First-principles data

AlOsMoLi [F-43m], -2.4% equibiaxial strain in (001) | r²SCAN | crystallographic density Dx 9.853 g/cm^3 | average distance from each atom to its closest neighbor 2.599 Å | shortest bond length from Li to its first coordination sphere 2.599 Å | largest Li–ligand distance in the first coordination shell 2.599 Å | (001) out-of-plane strain 2.866 %
La2PtGe [Amm2] | GGA-PBEsol | crystallographic density Dx 8.944 g/cm^3 | average distance from each atom to its closest neighbor 2.929 Å | lattice parameter along the a axis 4.333 Å | lattice parameter b 4.197 Å | unit-cell parameter c 11.14 Å | mean distance d_avg of the 9 nearest atoms from the Pt site 3.049 Å
B4As3N [P-43m] | HSE06 | crystallographic density Dx 5.146 g/cm^3 | average distance from each atom to its closest neighbor 1.835 Å | lattice parameter along the a axis 4.498 Å | average distance d_avg from N to the 4 nearest atoms 1.714 Å | average distance d_avg from As to the 4 nearest atoms 2.037 Å
InAgCdCa [F-43m] | r²SCAN | crystallographic density Dx 6.913 g/cm^3 | average distance from each atom to its closest neighbor 3.082 Å | lattice parameter along the a axis 7.117 Å | mean distance d_avg of the 8 nearest atoms from the Cd site 3.082 Å
Al3Hg3S3IBr2 [P31m] | GGA-PBEsol | crystallographic density Dx 5.331 g/cm^3 | average distance from each atom to its closest neighbor 2.529 Å | lattice parameter along the a axis 6.337 Å | unit-cell parameter c 9.542 Å | average nearest-neighbor distance for bromine atoms 2.236 Å | average nearest-neighbor distance for iodine atoms 2.474 Å
BiCa4Te2Cl [I4/mmm] | r²SCAN | crystallographic density Dx 4.330 g/cm^3 | average distance from each atom to its closest neighbor 3.140 Å | lattice parameter along the a axis 6.305 Å | unit-cell parameter c 12.73 Å | mean distance d_avg of the 6 nearest atoms from the Bi site 3.141 Å
AlKTe2 [I4/mcm] | HSE06 | crystallographic density Dx 4.060 g/cm^3 | average distance from each atom to its closest neighbor 2.854 Å | lattice parameter along the a axis 8.688 Å | unit-cell parameter c 6.965 Å | average distance d_avg from Al to the 4 nearest atoms 2.645 Å
Al2GaSb3 [Imm2] | GGA-PBEsol | crystallographic density Dx 4.683 g/cm^3 | average distance from each atom to its closest neighbor 2.652 Å | lattice parameter along the a axis 4.342 Å | lattice parameter b 13.02 Å | unit-cell parameter c 6.133 Å | mean distance d_avg of the 4 nearest atoms from the Sb site 2.658 Å
Au3ZnAl2 [P4/mmm] | r²SCAN | crystallographic density Dx 12.33 g/cm^3 | average distance from each atom to its closest neighbor 2.740 Å | lattice parameter along the a axis 3.294 Å | unit-cell parameter c 8.815 Å | mean distance d_avg of the 8 nearest atoms from the Au site 2.754 Å
Au4Ag2ZnCd [I4/mmm], +3% uniaxial strain along [110] | r²SCAN | crystallographic density Dx 14.13 g/cm^3 | average distance from each atom to its closest neighbor 2.844 Å | shortest bond length from Zn to its first coordination sphere 2.824 Å | largest Zn–ligand distance in the first coordination shell 3.058 Å | average transverse strain -1.319 %
GaSCl [P21/m] | HSE06+D3 | crystallographic density Dx 2.953 g/cm^3 | average distance from each atom to its closest neighbor 2.183 Å | lattice parameter along the a axis 5.583 Å | lattice parameter b 3.663 Å | unit-cell parameter c 7.548 Å | lattice parameter β (conventional cell) 90.48 deg
V2HfTiN4 [P3m1] | r²SCAN | crystallographic density Dx 7.040 g/cm^3 | average distance from each atom to its closest neighbor 1.990 Å | lattice parameter along the a axis 3.516 Å | unit-cell parameter c 8.466 Å | mean distance d_avg of the 5 nearest atoms from the Hf site 2.097 Å
SnCaS2 [P4/nmm] | GGA-PBEsol | crystallographic density Dx 3.985 g/cm^3 | average distance from each atom to its closest neighbor 2.821 Å | lattice parameter along the a axis 4.029 Å | unit-cell parameter c 11.44 Å | mean distance d_avg of the 6 nearest atoms from the Ca site 2.838 Å
ZnHgBe2S4 [R3m] | r²SCAN | crystallographic density Dx 4.677 g/cm^3 | average distance from each atom to its closest neighbor 2.198 Å | lattice parameter along the a axis 3.685 Å | unit-cell parameter c 37.33 Å | mean distance d_avg of the 4 nearest atoms from the Be site 2.188 Å
ordered Ta0.5Nb0.5B2 [Pmma], periodic 2/2 multilayer | r²SCAN | crystallographic density Dx 9.571 g/cm^3 | average distance from each atom to its closest neighbor 2.001 Å | lattice parameter along the a axis 3.094 Å | lattice parameter b 3.316 Å | unit-cell parameter c 10.72 Å | average distance d_avg from Ta to the 12 nearest atoms 2.436 Å
BeMn2O3 [Imm2] | r²SCAN (remark: not the ground state) | crystallographic density Dx 4.245 g/cm^3 | average distance from each atom to its closest neighbor 1.794 Å | lattice parameter along the a axis 3.053 Å | lattice parameter b 9.480 Å | unit-cell parameter c 4.511 Å | mean distance d_avg of the 4 nearest atoms from the Mn site 2.048 Å
Cd2Pb4Se3STe2 [Cm] | r²SCAN | crystallographic density Dx 7.679 g/cm^3 | average distance from each atom to its closest neighbor 2.977 Å | lattice parameter along the a axis 22.44 Å | lattice parameter b 4.314 Å | unit-cell parameter c 7.474 Å | lattice parameter β (conventional cell) 109.4 deg
ZnAgCdPt [P4mm] | r²SCAN | crystallographic density Dx 11.93 g/cm^3 | average distance from each atom to its closest neighbor 2.747 Å | lattice parameter along the a axis 2.954 Å | unit-cell parameter c 7.670 Å | mean distance d_avg of the 12 nearest atoms from the Cd site 2.953 Å
Ga4InCuO8 [F-43m] | r²SCAN | crystallographic density Dx 6.395 g/cm^3 | average distance from each atom to its closest neighbor 2.002 Å | lattice parameter along the a axis 8.471 Å | average distance d_avg from Ga to the 6 nearest atoms 2.001 Å
PdZr3 [Pm-3n] | r²SCAN | crystallographic density Dx 7.700 g/cm^3 | average distance from each atom to its closest neighbor 2.817 Å | lattice parameter along the a axis 5.473 Å | mean distance d_avg of the 14 nearest atoms from the Zr site 3.180 Å
Al2B2SbAs3 [Cm] | r²SCAN | crystallographic density Dx 4.508 g/cm^3 | average distance from each atom to its closest neighbor 2.226 Å | lattice parameter along the a axis 13.97 Å | lattice parameter b 3.729 Å | unit-cell parameter c 6.661 Å | lattice parameter β (conventional cell) 116.4 deg
Zn3BeTe4 [P-43m], -3% equibiaxial strain in (001) | r²SCAN | crystallographic density Dx 5.676 g/cm^3 | average distance from each atom to its closest neighbor 2.518 Å | shortest bond length from Be to its first coordination sphere 2.460 Å | largest Be–ligand distance in the first coordination shell 2.460 Å | (001) out-of-plane strain 2.970 %
V2Co [I4/mcm] | r²SCAN | crystallographic density Dx 7.182 g/cm^3 | average distance from each atom to its closest neighbor 2.401 Å | lattice parameter along the a axis 5.625 Å | unit-cell parameter c 4.700 Å | mean distance d_avg of the 15 nearest atoms from the V site 2.768 Å
AlTaO4 [F-43m] | HSE06 | crystallographic density Dx 3.195 g/cm^3 | average distance from each atom to its closest neighbor 1.760 Å | lattice parameter along the a axis 8.269 Å | mean distance d_avg of the 4 nearest atoms from the Ta site 1.836 Å [lab value: AlTaO4 (alumotantite, Pbcn): density 7.47 g/cm³]